Computed values

| formula | space group | case | method | computed bandgap energy [eV] |
|---|---|---|---|---|
| ordered Sn₀.₂Si₀.₈C | P3m1, #156 | (0001) in-plane biaxial strain of +1.5% | HSE06@PBE | 1.87 |